{"compound": "AsRbSn", "space_group": "No. 186", "method": "r²SCAN+rVV10", "volumetric mass density [g/cm³]": 4.69, "decomposition energy ΔE_d (compound minus competing phases) [meV per atom]": -26, "cohesive energy per atom [eV/atom]": 2.94}
{"compound": "Ac2FeNiO6", "space_group": "No. 12", "method": "r²SCAN+U", "volumetric mass density [g/cm³]": 8.97, "decomposition energy ΔE_d (compound minus competing phases) [meV per atom]": 5, "DOS at E_F [per eV per atom]": 0.11}